{"compound": "one K atom on a free-standing trigonal-prismatic (1H) NbS₂ monolayer lacking one S atom in the upper face and the S atom directly beneath it", "method": "RPBE on rev-vdW-DF2 geometries", "remark": "the same calculation in r2SCAN+rVV10 missed its lab check; a site away from the opening is lower", "E_sheet + E_free atom − E_sheet+atom at the most stable site [eV]": 2.91, "ΔE_min (ref. adatom on pristine sheet) [eV]": 0.26}
{"compound": "adsorbed CH₃NCH₂ on Ni(111)", "method": "rev-vdW-DF2", "remark": "this method missed its lab check on binding energies", "ΔG_ads (harmonic approximation, 200 °C, 10 Pa) [eV]": -0.01, "ΔG_ads (harmonic approximation, 300 °C, 10 Pa) [eV]": 0.26, "ΔG_ads (harmonic approximation, 400 °C, 10 Pa) [eV]": 0.53}
{"compound": "the gas-phase dissociative ionization e⁻ + BClI2 → BClI⁺ + I + 2 e⁻", "method": "r2SCAN-D4//ωB97X-D3(BJ)", "remark": "not checked against measurements", "thermochemical onset at 0 K [eV]": 10.39}
{"compound": "bare Co(0001)", "system": "I atom (bonded to 3 Co of the surface; one of 2 alike) of reacted SiH2I2 (split into SiH (on Co), H (on Co) and 2 × I (on Co)), coverage 1.19 per nm²", "method": "r2SCAN+rVV10", "remark": "other products may be lower", "minimum I–Co bond distance to the substrate [Å]": 2.59, "d_max(I–Co_surf) [Å]": 2.72, "vertical distance above the highest heavy atom of the adsorbate-free surface [Å]": 2.3}
{"compound": "dissociative electron attachment to gas-phase InF(NH₂) yielding F⁻ and In(NH₂)", "method": "B2GP-PLYP-D3(BJ)//ωB97X-D3(BJ)", "remark": "not checked against measurements", "thermochemical onset at 0 K [eV]": -0.31}
{"compound": "the aqueous conversion of [MoO2(H2PO4)(OH)(H2O)2] (distorted octahedral, singlet, ligand bound by 1 phosphoryl O, protonated at phosphoryl O ×2) to [MoO2(H2PO4)(OH)(H2O)] (octahedral, singlet, ligand bound by 2 phosphoryl O, protonated at phosphoryl O ×2)", "system": "balanced by liquid water; ligand, in any protonation state: phosphate", "method": "PBE0-D3(BJ)/SMD//B3LYP-D4 with no outer waters", "remark": "not checked against measurements", "change in standard Gibbs free energy at 25 °C [kJ/mol]": 3.1}
{"compound": "an adlayer of Cp on Al-terminated γ-TiAl(110)", "system": "1.83 nm² cell", "method": "rev-vdW-DF2", "Φ(θ = 3.8 nm⁻²) [eV]": 4.18, "Δq_Bader per adsorbate (mean, negative for electron gain) at 3.8 nm⁻² [e]": -0.75, "Φ(θ = 4.4 nm⁻²) [eV]": 4.16, "Δq_Bader per adsorbate (mean, negative for electron gain) at 4.4 nm⁻² [e]": -0.75}
{"compound": "gaseous Ir(NH2)", "system": "name: amidoiridium", "method": "ωB97X-D3(BJ)", "ω_harm (mode 1 of 6, numbered by increasing wavenumber) [cm-1]": 157, "ω_harm (mode 2 of 6, numbered by increasing wavenumber) [cm-1]": 752, "ω_harm (mode 3 of 6, numbered by increasing wavenumber) [cm-1]": 800, "ω_harm (mode 4 of 6, numbered by increasing wavenumber) [cm-1]": 1565, "ω_harm (mode 5 of 6, numbered by increasing wavenumber) [cm-1]": 3577, "ω_harm (mode 6 of 6, numbered by increasing wavenumber) [cm-1]": 3687}
{"compound": "dissociative electron attachment to gas-phase ZrCl₃(OAc) yielding Cl⁻ and ZrCl₂(OAc)", "method": "r2SCAN-D4//ωB97X-D3(BJ)", "remark": "not checked against measurements", "thermochemical onset at 0 K [eV]": 1.22}
{"compound": "4-formula-unit perovskite SrTiO₃ cell containing 1 Zn and 2 Ta in place of Ti atoms", "system": "lowest arrangement found, stress-free, space group P1, pseudocubic axes a ≤ b ≤ c", "method": "DFT-PBEsol", "remark": "the same calculation in r2SCAN+rVV10 missed its lab check; functionals disagree on whether it's polar; the cell is polar, so this may be a frozen ferroelectric's response; omits the quantum motion that keeps real SrTiO3 non-polar", "polar soft-mode frequency ωSM along a [cm-1]": 42, "soft-mode wavenumber along b [cm-1]": 62, "soft-mode frequency ωs in the c direction [cm-1]": 42, "soft-mode fraction of the ionic dielectric constant along a": 0.79, "relative weight of the soft mode in the phonon part of the permittivity (E ∥ b)": 0.32, "proportion of the ionic dielectric response along c arising from the soft phonon": 0.25}
{"compound": "gas-phase dissociative electron attachment e⁻ + Sn(acac) → Sn + acac⁻", "system": "acac: acetylacetonato", "method": "ωB97M-V//ωB97X-D3(BJ)", "remark": "not checked against measurements; an atom's spin-orbit lowering may be too small", "thermochemical onset at 0 K [eV]": 0.83}
{"compound": "otherwise H-covered Si(001)-2×1, with its top three layers of Ge", "system": "reaction Cl* + H* → HCl(g) (recombinative desorption; both atoms leave one Ge atom) with both atoms from the first of two neighbouring top atoms that aren't dimerised (GeH-Cl and GeH-H), 2.36 nm² cell", "method": "r2SCAN+rVV10", "remark": "this method missed its lab check on barriers", "activation barrier [eV]": 1.83, "ΔE‡_rev (adsorbed products) [eV]": 0.64}
{"compound": "uncovered GaN (101̄0) crystal face", "system": "etch step SF4(g) → F (on 1 Ga) + SF3 (on 1 Ga and 1 N) (SF4 breaking its S-F bond), 0.99 nm² cell", "method": "RPBE//r2SCAN+rVV10", "remark": "not checked against measurements", "reaction energy from separated reactants to product [eV]": -1.18}
{"compound": "SiCl₂OCH₃ on Si-terminated NbSi₂(101̄2)", "method": "rev-vdW-DF2", "remark": "this method missed its lab check", "formation energy with respect to gaseous CH₄, H₂O, SiH₄, HCl and H₂ [eV]": -2.68}
{"compound": "interstitial H in amorphous In-Ga-Zn oxide (In:Ga:Zn = 4:2:3)", "system": "168-atom sample no. 4, Fermi level at the conduction band minimum, against ½H2", "method": "DD-PBE0", "remark": "a learned potential made the glass; not checked against measurements", "E_form (q = +1, most stable site) [eV]": -1.13, "formation energy of the charge -1 defect at its most stable site, with only hydrides counted in the -1 state [eV]": 0.24}
{"compound": "MgAu₂Ga", "space_group": "P6₃/mmc, #194", "method": "LAK", "remark": "not checked against measurements", "Sharvin conductance per unit area through the (0001) plane [×10¹⁵ S/m²]": 0.359, "Sharvin conductance per unit area through the (101̄0) plane [×10¹⁵ S/m²]": 0.607, "Sharvin conductance per unit area through the (112̄0) plane [×10¹⁵ S/m²]": 0.578, "Sharvin conductance per unit area through the (101̄1) plane [×10¹⁵ S/m²]": 0.581, "mean ballistic G/A, averaged over all planes [×10¹⁵ S/m²]": 0.530}
{"compound": "[Co(CH₂N₅)(H₂O)₅]⁺ dissolved in water", "system": "octahedral, quartet, ligand bound by 1 ring N; ligand, in any protonation state: 5-aminotetrazolate", "method": "B3LYP-D4/C-PCM with no outer waters", "Co–N(ring) bond length [Å]": 2.071, "shortest Co–O(water) distance [Å]": 2.128, "longest Co–OH2 bond length [Å]": 2.164}
{"compound": "SiH₄ adsorbed on bare rutile-phase TiO₂(110)", "system": "coverage 0.87 per nm², reacted: split into SiH3 (on O) and H (on O), 1 Si-H bond opened", "method": "HSE06-D3//r2SCAN+rVV10", "remark": "not checked against measurements; electrons probably enter the slab's conduction band, so it's sensitive to the cell and method; depends on the slab's thickness; other products may be lower", "reactive chemisorption energy, gas-phase reference (negative = exothermic) [eV]": -1.10}
{"compound": "nickel monoaluminide", "space_group": "Pm3̄m, #221", "system": "Re replacing Ni", "method": "DFT-r2SCAN", "relaxation volume V_rel calculated with a supercell of 216 lattice sites [Å3]": 6.3, "d_min(defect–Al) [Å]": 2.53, "Bader charge on the Re point-defect atom [e]": -3.78}
{"compound": "amorphous InGaZnO₄ quenched at 3 K/ps", "system": "O atom (neighbours Ga at 1.82 Å (which has 4 O), In at 2.14 Å (6 O), In at 2.22 Å (5 O), In at 2.62 Å (5 O); 2.41 Å from the defect) at an O vacancy holding one H (charge +1; as H on metal; the missing O was bonded to 2 In and 1 Ga; nearest metals Ga at 1.8 Å, In at 2.0 Å, In at 2.4 Å, Zn at 3.2 Å and Zn at 3.3 Å)", "method": "r2SCAN ΔSCF", "remark": "not checked against measurements; a learned potential made the glass; without the cell's charged background, about 0.2 eV higher per unit of positive charge", "ΔEB(O 1s) with respect to the pristine-film O average [eV]": 0.36}
{"compound": "bilayer of WSSe (Se-W-S from the bottom) on WSe2 in AbA AcA stacking", "system": "sites lettered from the bottom, anions in capitals, strained to a common lattice", "method": "rev-vdW-DF2", "remark": "not checked against measurements", "Δφ (electrostatic potential in vacuum, above minus below) [mV]": -709.3}
{"compound": "a free-standing (011) film of 8 cation layers cut from polar orthorhombic (Pca21) HfO2", "system": "polar axis c, with 2 H2O taken up on each face and 1 × (H⁺ taken off on the positive face and H⁺ added on the negative face) per 37 Å² cell", "method": "LDA on r2SCAN+rVV10 geometries", "remark": "not checked against measurements; rough, as the bare film leaves this phase", "cumulative H₂O adsorption energy per cell on the initially bare film (negative if energetically favoured) [eV]": -6.736}
{"compound": "zinc-blende AlAs", "space_group": "F-43m", "system": "vacancy of As next to interstitial H, in its lowest form at each charge", "method": "DFT-r2SCAN", "remark": "not checked against measurements", "relaxation volume ΔV_rel of the +2 charge state, Fermi energy at the valence band edge [Å3]": 7.9, "relaxation volume for q = +2, EF at the CBM [Å3]": 1.6, "biaxial strain coefficient of the formation energy ((001) plane, tensile strain positive) in charge state +2, Fermi energy at the valence-band maximum [meV/%]": -39, "strain derivative of the defect formation energy for uniaxial stress along [110] (tensile strain positive), charge state +2, EF at the VBM, minimum over defect orientations [meV/%]": -25, "max ∂E_form/∂ε for [110] uniaxial stress, tension positive, maximum taken over orientations, charge state q = +2, εF = VBM [meV/%]": -14}
{"compound": "amorphous In-Ga-Zn oxide (In:Ga:Zn = 1:3:6)", "system": "Zn atom (bonded to 4 O; 3.72 Å from the defect) at an O vacancy holding one H (charge -1; as H on metal; the missing O was bonded to 2 Ga and 2 Zn; nearest metals Ga at 1.8 Å, Ga at 2.2 Å, Zn at 2.4 Å, Zn at 2.6 Å and Zn at 2.9 Å)", "method": "LAK on r2SCAN geometries", "remark": "such values missed their lab check; a learned potential made the glass; metals trap two of the electrons, and in HSE06 such forms are almost never as stable as charge +1", "C_Q (e²qQ/h) of ⁶⁷Zn [MHz]": 18.9}
{"compound": "gaseous GaH(NMe2)2", "system": "name: bis(dimethylamido)hydridogallium", "method": "ωB97M-V//ωB97X-D3(BJ)", "first vertical ionization energy [eV]": 7.78}
{"compound": "the gas-phase ion-pair formation e⁻ + TaO2(OH) → TaO(OH)⁺ + O⁻ + e⁻", "method": "ωB97M-V//ωB97X-D3(BJ)", "remark": "not checked against measurements", "thermochemical onset at 0 K [eV]": 12.72}
{"compound": "gas-phase reaction GeF4 + H2S → GeF3(SH) + HF", "method": "PBE0-D3(BJ)", "remark": "not checked against measurements; the barrier from the reactants' complex may be much higher", "ΔH‡ (298 K), one step, relative to separated reactants [kJ/mol]": 70.2, "entropy of activation at 298 K and 1 bar (elementary step, from separated reactants) [J/(mol K)]": -136}
{"compound": "aqueous cleavage of the Sb-O bond of Sb(OH)2-OSb(OH)2 (a cluster model of the native oxide of a III-V compound of Sb) by H3PO4", "system": "3 further explicit waters, etchant at 1 mol/L, associative path", "method": "r2SCAN-D4/SMD//B3LYP-D4", "remark": "this method missed its lab check", "G(reactant complex) − G(separated reactants) at 25 °C [kJ/mol]": -0.9, "Gibbs energy of activation for TS1 measured from the separated reactants (Sb-O formation and H transfer, 25 °C) [kJ/mol]": 9.9, "free energy of the adduct intermediate relative to the isolated reactants at 25 °C [kJ/mol]": -3.0, "G(product complex) − G(separated reactants) at 25 °C [kJ/mol]": 2.6}
{"compound": "α-alumina", "system": "H interstitial, charge 0, spin 1/2, about S6 symmetry, nucleus: Al with 6 O at 1.85 to 1.98 Å, 2.77 Å from the atom with the most spin, mean of 6 alike", "method": "PBEsol on HSE06 geometries", "remark": "this charge is never the stable one", "²⁷Al quadrupolar coupling constant [MHz]": 1.64, "integrated spin magnetization in the atom's Voronoi volume [electrons]": 0.000}
{"compound": "gas-phase ion-pair formation e⁻ + GaH2(NMe2) → GaH(NMe2)⁺ + H⁻ + e⁻", "method": "r2SCAN-D4//ωB97X-D3(BJ)", "remark": "not checked against measurements", "thermochemical onset at 0 K [eV]": 9.37}
{"compound": "reaction Al(C2H5)* + H* → Al* + C2H6* on Al-terminated θ-CuAl2(001)", "method": "r2SCAN+rVV10//rev-vdW-DF2", "remark": "the same calculation in rev-vdW-DF2 missed its lab check; a lower minimum lies just before the saddle", "transition-state energy relative to the separately adsorbed reactants [eV]": 1.45}
{"compound": "(001)-oriented polar orthorhombic Hf₀.₅Zr₀.₅O₂ (space group Pca2_1) between short-circuited zirconium-terminated ZrB₂(0001) electrodes", "system": "8 cation planes thick, ordered alloy, AlB2-type ZrB2 strained to fit the film, abrupt single-domain model, polarization counted from cubic fluorite", "method": "HSE06 band edges on the r2SCAN+rVV10 line-up", "remark": "this method missed its lab check; the film became distorted at an interface", "n-type Schottky barrier with polarisation pointing away from the interface [eV]": 1.32, "conduction-band offset from the electrode Fermi level (P toward the interface) [eV]": 0.90, "φBp at the interface where P points from the electrode into the film [eV]": 4.43, "Φp (P pointing toward the interface) [eV]": 4.85}